compound  symmetry  method  result
DyIr2Si2  I4/mmm  r2SCAN  plasma energy (a) 3.9 eV; plasma energy (c) 5.5 eV
tetragonal YAgSb$_{2}$  P4/nmm  r2SCAN  plasma energy (a) 5.5 eV; plasma energy (c) 2.0 eV
orthorhombic Co$_{5}$Ir  Amm2  PBEsol  plasma energy (carriers by spin, majority) 3.6 eV; states at Fermi level (carriers by spin, majority) 0.51 per eV per atom; electron phonon coupling lambda (carriers by spin, majority) 0.35; transport electron phonon coupling (carriers by spin, majority) 0.40; plasma energy (carriers by spin, minority) 3.6 eV; states at Fermi level (carriers by spin, minority) 0.63 per eV per atom
cubic NiAsSe  P2$_{1}$3  r2SCAN  plasma energy 3.6 eV; root mean square Fermi speed 0.40 ×10⁶ m/s; coupling weighted logarithmic mean phonon energy 19 meV; coupling weighted root mean square phonon energy 22 meV; lambda times mean square phonon energy 120 meV²; phonon energy below which half of lambda lies 19 meV
cubic Pt$_{3}$In$_{7}$  Im-3m  r2SCAN  plasma energy 4.7 eV; root mean square Fermi speed 0.92 ×10⁶ m/s; coupling weighted logarithmic mean phonon energy 10 meV; coupling weighted root mean square phonon energy 12 meV; lambda times mean square phonon energy 36 meV²; phonon energy below which half of lambda lies 10 meV
orthorhombic BaIrAl$_{2}$  Cmcm  r2SCAN  plasma energy 3.6 eV; root mean square Fermi speed 0.56 ×10⁶ m/s; coupling weighted logarithmic mean phonon energy 14 meV; coupling weighted root mean square phonon energy 20 meV; lambda times mean square phonon energy 150 meV²; phonon energy below which half of lambda lies 12 meV
orthorhombic ordered Hf$_{0.25}$Ti$_{0.75}$N  Cmmm  r2SCAN  plasma energy (a) 6.8 eV; plasma energy (b) 7.0 eV; plasma energy (c) 7.1 eV
CrB-type SrGe  -  r2SCAN  plasma energy 2.6 eV; root mean square Fermi speed 0.54 ×10⁶ m/s; coupling weighted logarithmic mean phonon energy 13 meV; coupling weighted root mean square phonon energy 15 meV; lambda times mean square phonon energy 48 meV²; phonon energy below which half of lambda lies 14 meV
Sm3Ru2Ge4  C2/m  r2SCAN  plasma energy 2.8 eV; root mean square Fermi speed 0.38 ×10⁶ m/s; states of both spins at Fermi level 0.41 per eV per atom; electron phonon coupling lambda 0.42; transport electron phonon coupling 0.44; phonon energy below which half of the transport coupling lies 13 meV
NdCoSi2  Cmcm  r2SCAN  plasma energy 4.4 eV; root mean square Fermi speed 0.53 ×10⁶ m/s; states of both spins at Fermi level 0.46 per eV per atom; electron phonon coupling lambda 0.59; transport electron phonon coupling 0.61; phonon energy below which half of the transport coupling lies 14 meV
DyCoC2  Amm2  r2SCAN  plasma energy 2.2 eV; root mean square Fermi speed 0.26 ×10⁶ m/s; coupling weighted logarithmic mean phonon energy 31 meV; coupling weighted root mean square phonon energy 46 meV; lambda times mean square phonon energy 520 meV²; phonon energy below which half of lambda lies 30 meV
orthorhombic Y$_{4}$ZnTe$_{3}$  Cmmm  r2SCAN  plasma energy (a) 2.6 eV; plasma energy (b) 2.5 eV; plasma energy (c) 2.2 eV
hexagonal NdMgPt  P-62m  r2SCAN  plasma energy (a) 3.0 eV; plasma energy (c) 4.4 eV
trigonal ordered ZrSb$_{0.5}$As$_{0.25}$P$_{0.25}$  P-3m1  r2SCAN  plasma energy (a) 2.6 eV; plasma energy (c) 2.0 eV
hexagonal LaPdPb  P-62m  r2SCAN  plasma energy 2.2 eV; root mean square Fermi speed 0.39 ×10⁶ m/s; coupling weighted logarithmic mean phonon energy 9.0 meV; coupling weighted root mean square phonon energy 10 meV; lambda times mean square phonon energy 20 meV²; phonon energy below which half of lambda lies 9.0 meV
tetragonal MgPtZn$_{2}$  I4/mmm  PBEsol + spin-orbit coupling  plasma energy 6.4 eV; root mean square Fermi speed 1.00 ×10⁶ m/s; states of both spins at Fermi level 0.23 per eV per atom; electron phonon coupling lambda 0.27; transport electron phonon coupling 0.28; phonon energy below which half of the transport coupling lies 10 meV